Computed values

scalar-relativistic MP2 run on an isolated pair of neutral Fe and Ga atoms, lowest electronic state found, spin-unrestricted (remark: less sure, as one determinant describes the pair poorly; unlike r2SCAN's) finished: net number of unpaired spins (1.6 Å apart) = 5
ωB97X-D3(BJ) run on gas-phase TaI5 + AlH3 ligand-exchange product complex before dissociation into TaHI4 and AlH2I, singlet finished: Ta-I distance (bond that the reaction breaks) = 4.76 Å, Ta-I Mayer bond order (bond that the reaction breaks) = 0.02, Al-H distance (bond that the reaction breaks) = 2.12 Å, Al-H Mayer bond order (bond that the reaction breaks) = 0.11, Ta-H distance (bond that the reaction forms) = 1.76 Å, Ta-H Mayer bond order (bond that the reaction forms) = 0.80